Compound  Case  Theory  Intrinsic atomic orbital charge on the central Ge [e]  Intrinsic atomic orbital charge on the leaving Ge [e]
third transition state in the aqueous cleavage of the Ge-Ge bond of GeH2(OH)-GeH3 (a cluster model of germanium) by NH2O⁻  3 further explicit waters, etchant at 1 mol/L, associative path; at this point: H transfer  ωB97M-V/SMD//B3LYP-D4  1.13  -0.07
second intermediate in the aqueous cleavage of the Ge-Ge bond of GeH2(GeH3)-GeH3 (a cluster model of germanium) by F⁻  4 further explicit waters, etchant at 1 mol/L, direct path with no adduct; at this point: with the bond broken and a new group on the center  ωB97M-V/SMD//B3LYP-D4  0.70  -0.41